DFT results

When the point defect Ta(Ti) in Ge1 Pd1 Ti1 (space group P31m) (on 1 of 9 sublattice sites) is calculated with mBEEF (remark: doubtful: it includes the strain energy of another functional's geometry), the substitution energy is 1.05 eV.